NbLiO2F2 (space group P21/c)
functional: r²SCAN+rVV10
ρ: 4.25 g/cm^3
ΔE vs. competing phases: -6 meV atom⁻¹
atomization energy per atom: 5.79 eV/atom

IrNi16LiO18 (space group Cm)
functional: r²SCAN+U
mean atomic volume: 9.2 Å^3/atom

TaMg2LaO6 (001) surface (space group P42/n), against: GaAs
functional: band alignment (HSE06, as a correction to r²SCAN)
remark: about 1.8 eV less on a face of like energy
E_CBM − E_CBM(GaAs) at the HSE06 level: 3.46 eV

InP6N11 (space group C2/m)
functional: r²SCAN+rVV10
net spin moment: 0.00 Bohr magnetons per atom

SrB5C2N2H3 (space group Cmc21)
functional: DFT-HSE06
mean atomic volume: 9.4 Å^3/atom

In13Bi2Se21 (space group P-3)
functional: r²SCAN+rVV10
enthalpy of formation: -0.63 eV/atom

Ta5HfN10 (302) surface (space group Amm2)
functional: DFT-r2SCAN
surface energy per unit area: 1.08 J/m^2

AlNb15C16 (space group Im-3m)
functional: DFT-r2SCAN
mean atomic volume: 11.2 Å^3/atom

Na2Ge2O5 (space group P21/c)
functional: derived from HSE06, and from the study of self-trapping (r²SCAN, with the carrier's self-interaction removed), with any spin-orbit correction
calculated Eg (incl. any SOC shift) − STH level depth: 2.59 eV

Hf3CO4 (space group R-3m)
functional: DD-RSH-CAM with spin-orbit coupling
calculated difference between the lowest direct and fundamental band gaps (E_dir − Eg) in DD-RSH-CAM: 0.80 eV

ordered Ba0.125Sr0.875ZnO2 (space group Pm)
functional: HSEsol
enthalpy of formation: -2.23 eV/atom

ZrFeSi2 (space group Pbam), (010) surface
functional: DFT-r2SCAN
surface energy per unit area: 1.96 J/m^2